Calculated properties

1. TlAg (space group Pm-3m): PBEsol Hill shear modulus 2.87 GPa, Hill Young's modulus E_H 8.47 GPa, Voigt-Reuss-Hill Poisson ratio ν_VRH 0.476
2. Au4N3F3 (space group C2): PBE (remark: without LO-TO splitting) top zone-centre optical mode 611 1/cm
3. Na4SiGeO6 (space group Cm): PBEsol electron band mass 0.45 m₀
4. osmium(IV) oxide (space group P4_2/mnm): LDA electronic DOS in a window of about ±0.4 eV centered on the Fermi energy 0.560 states/eV per atom
5. AgAu2In (space group F222): r2SCAN electronic DOS in a window of about ±0.4 eV centered on the Fermi energy 0.262 states/eV per atom
6. AuInSb (space group Amm2): PBEsol electronic DOS in a window of about ±0.4 eV centered on the Fermi energy 0.402 states/eV per atom
7. BiSbTe3 (space group C2/m), sheet, 1 layer: r2SCAN+D3(BJ) electron affinity χ 4.26 eV
8. WMoSe3Te (space group P3m1), neutral vacancy on the Te sublattice, 24-atom simulation cell, with respect to the elemental phases: LDA (remark: doubtful: it includes the strain energy of another functional's geometry) formation energy 2.41 eV
9. NiSO (space group R3m), 2D sheet, 1-layer: rev-vdW-DF2 (remark: doubtful) electron affinity χ 5.41 eV
10. Ga3Al2P3As2 (space group Imm2), (100) face, film 3.9 angstroms in thickness: SevenNet-l3i5 (machine-learned potential) surface energy γ 0.58 J/m2
11. CoNiSi2 (space group Pmc2_1), (010) face, film 5.8 angstroms in thickness: PBEsol electronic DOS in a window of about ±0.2 eV centered on the Fermi energy 0.755 states/eV per atom
12. MnCoNi2 (space group F-43m), (110) face, film 5.9 angstroms in thickness: MEAM (force field) surface energy γ 1.74 J/m2
13. Li2PtOsO6 (space group R-3), Nb at the Os position, 1 out of 4: PBE a 5.150 Å, c-axis lattice parameter 13.40 Å, average distance from the dopant site to its 6 nearest neighbors 1.973 Å, atomic volume change ΔΩ/Ω_0 0.911 %
14. CsBaSb4 (space group Pm), neutral Cs-on-Ba antisite, 36-atom cell: LDA electronic DOS in a window of about ±0.4 eV centered on the Fermi energy 0.398 states/eV per atom
15. Ge2Sb2S5 (space group P-3m1), 2D sheet, 2 layers thick: rev-vdW-DF2 calculated energy band gap 0.46 eV
16. Si2GeN4 (space group P21/m), (010) surface, 4.4 Å film: revPBE+D3(BJ) (remark: doubtful: it includes the strain energy of another functional's geometry) surface energy γ 2.91 J/m2
17. InGa2Al3N6 (space group P1), neutral vacancy on the Ga sublattice (site 1 of 2), 24 atoms/cell: LAK total magnetization of the cell 3 Bohr magnetons, largest local spin magnetic moment μ_spin 0.547 Bohr magnetons
18. face-centered cubic nickel: PBE magnetic moment per atom 0.61 μB/atom [expt.: saturation moment per atom = 0.606 μB (fcc, 0 K)]
19. TaWMo2Si8 (space group Cmm2), (010) face, film 7.9 angstroms in thickness: r2SCAN+rVV10 (remark: doubtful: it includes the strain energy of another functional's geometry) surface energy γ 2.59 J/m2
20. MgSb2 (space group P2_1/m): PBEsol bulk modulus B_0 40 GPa
21. w-aluminium nitride, (10-10) face, film 8.1 angstroms in thickness: PBE avg. NN distance r_NN 1.832 Å, film thickness (nucleus to nucleus) 6.230 Å, shortest interatomic distance d_min 1.775 Å
22. BaSrLiReO6 (space group F-43m), Mo at the Re position, 1 out of 4: PBE a 8.082 Å, average distance from the dopant site to its 6 nearest neighbors 1.931 Å, atomic volume change ΔΩ/Ω_0 0.255 %
23. Hf2Ti4C3N3 (space group Cm), Fe at the Ti position (site 1 of 4), dopant: Fe, 12.5%: r2SCAN electronic DOS in a window of about ±0.4 eV centered on the Fermi energy 0.279 states/eV per atom
24. HfO2 (space group P42/nmc), (100) surface, 14.4 Å film: HSE06@PBE calculated direct gap E_g,dir 5.598 eV [expt.: bulk HfO2 (phase not stated): smallest direct gap = 5.9 eV]